Simulation summary

- SbP3S2Se4 in Cm: HSE06+D3(BJ) (remark: doubtful: the cell and its end members may not have kept one structure) ΔE<sub>mix</sub> vs. C2/m P<sub>2</sub>SSe<sub>2</sub> and C2/m Sb<sub>2</sub>SSe<sub>2</sub> 10.17 meV atom⁻¹